DFT results

Task: estimate the rVV10 result for YGaI2Cl2 in P-1.
Answer: average nearest-neighbor distance around Cl (CN = 3) 2.862 Å